First-principles data

a-In–Ga–Zn–O with cation ratio In:Ga:Zn = 1:1:2, In atom (bonded to 5 O; 3.57 Å from the defect) at an O vacancy (charge +2; the missing O was bonded to 4 Zn; nearest metals Zn at 1.9 Å, Zn at 2.2 Å, Zn at 2.4 Å, Zn at 2.7 Å and Zn at 2.9 Å)
functional: r2SCAN
remark: not checked against measurements; a learned potential made the glass; without the cell's charged background, about 0.2 eV higher per unit of positive charge; with the core hole its sign may differ
initial-state In 1s binding-energy shift (relative to its element's mean in the defect-free film): 0.31 eV
initial-state In 1s binding-energy shift (relative to the same atom without the defect): 0.02 eV

WN in Pm3̄m, No. 221, Cd in solid solution, chemical-potential range limited by precipitation of the pure elements or by vacancies forming spontaneously, without other compounds as competing phases
functional: RPBE on r²SCAN geometries
remark: not checked against measurements
equilibrium activation energy of diffusion as an interstitial, from its most stable site (W-rich): 5.14 eV
equilibrium activation energy of diffusion as an interstitial, from its most stable site (N-rich): 5.61 eV

TaN in P6̄2m, No. 189, V_Ta–Br complex, most favorable of the nonequivalent Ta sites, Br surrounded by 6 N and 1 Ta atoms
functional: r2SCAN
Bader charge of Br: -0.37 e
Bader volume of Br: 18.7 Å³

pristine GaAs(001) c(4×4)β, neutral Mg atom on Ga's site, 1.28 nm² supercell
functional: RPBE//r²SCAN+rVV10
remark: r2SCAN+rVV10 missed its lab check; may include the trapping of the dopant's carrier
segregation energy from the ninth atomic layer to the third atomic layer (negative if favourable): -0.17 eV
segregation energy from the ninth atomic layer to the fifth atomic layer (negative if favourable): 0.05 eV
segregation energy from the ninth atomic layer to the seventh atomic layer (negative if favourable): -0.01 eV

hydrogen interstitial near the heterointerface of an amorphous Y₂O₃ film on amorphous SiO₂, site in a-SiO₂ at 3.9 Å from interface no. 1, bound to 1 O in the +1 state and to 1 Si in the -1 state, Fermi energy at the a-Y₂O₃ valence band edge, vs. H₂ molecules
functional: r2SCAN
remark: one site in one model; its depth differs with its charge; not checked against measurements
formation energy (charge -1): 3.80 eV

gaseous AsH(OiPr)2, name: diisopropoxyarsine
functional: binary-encounter-Bethe (BEB) theory on Hartree-Fock orbitals with an ωB97M-V threshold
remark: not checked against measurements
total electron-impact ionization cross section at 10 eV: 0.0788 Å²
total electron-impact ionization cross section at 12 eV: 0.448 Å²
total electron-impact ionization cross section at 15 eV: 1.95 Å²
total electron-impact ionization cross section at 20 eV: 6.54 Å²
total electron-impact ionization cross section at 30 eV: 13.8 Å²
total electron-impact ionization cross section at 50 eV: 20.3 Å²

a-InGaO (In:Ga = 2:1), Ga atom (neighbours O at 1.83, 1.85 and 1.87 Å; nearest metal In at 3.09 Å; 1.83 Å from the defect) with the most spin in its sphere at an O vacancy (charge +1; the missing O was bonded to 2 In and 1 Ga; nearest metals Ga at 1.8 Å, In at 2.1 Å, In at 2.3 Å, In at 3.2 Å and Ga at 3.3 Å)
functional: LAK on r²SCAN geometries
remark: not checked against measurements; a learned potential made the glass; the structure isn't a minimum in HSE06; it may ionize in a larger cell; the isotropic part lacks core polarization; this form is never the stable one in HSE06
isotropic ⁶⁹Ga hyperfine coupling: 1618 MHz
principal ⁶⁹Ga hyperfine value (smallest in size): 1568 MHz
principal ⁶⁹Ga hyperfine value (middle in size): 1571 MHz
principal ⁶⁹Ga hyperfine value (largest in size): 1715 MHz

adsorbed Zr monomer at a type-B step (triangular microfacet) on Ti(0001)
functional: transition-state theory on RPBE with PBEsol's prefactor
remark: the same calculation in r2SCAN+rVV10 missed its lab check on barriers
rate per path of descending the step by a hop (25 °C): 2.4e-14 s⁻¹
rate per path of descending the step by a hop (100 °C): 3.7e-09 s⁻¹
rate per path of descending the step by a hop (250 °C): 0.0031 s⁻¹
rate per path of descending the step by a hop (400 °C): 5.9 s⁻¹